{"formula": "wurtzite ZnO", "sg": "P63mc", "case": "Al on Zn's site next to a vacancy of Zn, charge +1, spin 1, about Cs symmetry, nucleus: Zn with 4 O at 1.94 to 2.00 Å, 2.0 Å from the atom with the most spin, mean of 2 alike, the higher in isotropic coupling's size of 2 such", "xc": "hybrid DFT (HSE06)", "remark": "the isotropic part lacks core polarization", "smallest-magnitude principal value of the ⁶⁷Zn hyperfine tensor [MHz]": -8.79, "principal component of A(⁶⁷Zn) with the second-largest absolute value [MHz]": -9.29, "⁶⁷Zn A-tensor principal value (largest by magnitude) [MHz]": -12.0}
{"formula": "indium gallium zinc oxide InGaZnO4", "sg": "#10", "case": "O self-interstitial, Ga and Zn ordered in rows, charge -1, spin 1/2, about Cs symmetry, nucleus: Zn with 5 O at 1.96 to 2.15 Å, 1.96 Å from the atom with the most spin, mean of 2 alike", "xc": "hybrid DFT (HSE06)", "remark": "this charge is never the stable one; the state is in doubt; the isotropic part lacks core polarization", "smallest-magnitude principal value of the ⁶⁷Zn hyperfine tensor [MHz]": -21.5, "principal component of A(⁶⁷Zn) with the second-largest absolute value [MHz]": -23.1, "⁶⁷Zn A-tensor principal value (largest by magnitude) [MHz]": -23.6}